* Ag at the (11-23)[1-100] symmetric tilt grain boundary in hcp Ru, one solute atom per 0.83 nm²: DFT-PBEsol (remark: the same calculation in r2SCAN missed its lab check) lowest segregation energy, referenced to a substitutional site in bulk Ru (negative values favour segregation) -1.20 eV